Calculated properties

DFT (r2SCAN) predicts that BaGa2Si4 in Fddd has a magnetic moment of 0.00 μB/atom. r2SCAN+rVV10 predicts that CsIn3S5 in P21/c has an E_form of -0.93 eV/atom. DFT (r2SCAN) predicts that the Ga3AlN4 (110) surface in Pmn21 has an E_surf of 1.98 J/m2. a thermal average over PBEsol's bands (fitted to HSE06's) gives 3C-SiC in F-43m (carriers: electrons) an electron conductivity effective mass (HSE06) of 0.290 m0.